Simulation summary

bare cubic TaN(100), distorted versus amorphous SiO2 with 4.1 OH per nm², initial uptake of tetraisopropoxohafnium with no inhibitor, precursor partial pressure 10 Pa
functional: transition-state theory on rev-vdW-DF2//r2SCAN+rVV10 (no better than guessing on published processes)
remark: this method missed its lab check on sticking probabilities; first steps on ideal surfaces, not a film's selectivity; one patch of a glass that a learned potential made; the slab has a lower form; this approach missed its lab check on selectivity; uptake on TaN(100) may be too high
log10 of the uptake rate on TaN(100) over that on SiO2 (150 °C): 0.0
log10 of the uptake rate on TaN(100) over that on SiO2 (250 °C): 0.0
log10 of the uptake rate on TaN(100) over that on SiO2 (350 °C): 0.2